the reaction Ir(acac)3* → Ir(CH3C(O)CC(CH3)O)(acac)2* + H* on Ir(111) precovered with 3.7 CO per nm², 1.61 nm² cell, acac: acetylacetonate by r2SCAN+rVV10//rev-vdW-DF2 (remark: the same calculation in rev-vdW-DF2 missed its lab check on clean surfaces' barriers; any barrier to entering the layer is left out) -> E$_{TS}$ relative to the gas-phase reactant -1.91 eV
the reaction AlH(CH3)2* → Al(CH3)2* + H* on Al-terminated γ-TiAl(110) precovered with 17.5 Al per nm², 1.37 nm² cell by rev-vdW-DF2 (remark: this method missed its lab check on clean surfaces' barriers) -> E$_{TS}$ relative to the gas-phase reactant -0.86 eV, TS energy shift, covered minus clean surface, gas-referenced 0.69 eV
CH$_3$CH(CH$_3$)OH(ads) → CH$_3$CH(CH$_2$)OH(ads) + H(ads) on Mo(110) at a CH$_2$CHCHCH$_2$ precoverage of 1.8 nm⁻², simulation cell of 1.12 nm² in the surface plane by RPBE//rev-vdW-DF2 (remark: the layer has a lower arrangement that the search missed; any barrier to entering the layer is left out) -> E$_{TS}$ relative to the gas-phase reactant 1.02 eV
the reaction Ti(CH3)Cl3* → TiCl3* + CH3* on Si-terminated C54-TiSi2(111) precovered with 5.9 I per nm², 1.36 nm² cell by r2SCAN+rVV10//rev-vdW-DF2 (remark: the same calculation in rev-vdW-DF2 missed its lab check on clean surfaces' barriers; the layer has a lower arrangement that the search missed; any barrier to entering the layer is left out; only an estimate, as no saddle converged) -> E$_{TS}$ relative to the gas-phase reactant 0.02 eV